First-principles data

[r2SCAN] In2Ga2SbAs3 [Cm]: cell volume per atom = 27.0 A^3/atom
[r2SCAN] In2GeTe [I-42d, tetragonal], (001)-plane biaxial strain: +0.8%: out-of-plane strain normal to (001) = -0.848 %